DFT results

With r2SCAN+SOC, we obtain for tantalum substituting for zirconium in CrB-type ZrAl (substituted fraction x = 1/12) an electronic DOS in a window of about ±0.4 eV centered on the Fermi energy of 0.631 states/eV per atom.
Calculations on a neutral Pt-on-Mg antisite in MgWPt2 (P4/mmm) (32-atom cell) with GGA-PBEsol yield an electronic DOS in a window of about ±0.4 eV centered on the Fermi energy of 0.476 states/eV per atom.
With GGA-PBEsol, we obtain for chlorine substituting for oxygen (site 1 of 2) in orthorhombic lanthanum cobaltite (Pnma, #62) (dopant: Cl, 4.17%) an electronic DOS in a window of about ±0.4 eV centered on the Fermi energy of 0.631 states/eV per atom, a spin polarization around the Fermi energy of -53.36 %, a net spin magnetisation per cell of 10.16 μ_B and a maximum atom-resolved spin moment of 1.271 μ_B.
Calculations on a neutral nickel-on-copper antisite defect in tetragonal Ni3CuAl2 (P4/mmm, #123) (24-atom host supercell) with HSE06 hybrid DFT (remark: doubtful: the average over energy may be far from the value at the Fermi level itself, and can even change the other way) yield an electronic DOS in a window of about ±0.4 eV centered on the Fermi energy of 0.330 states/eV per atom.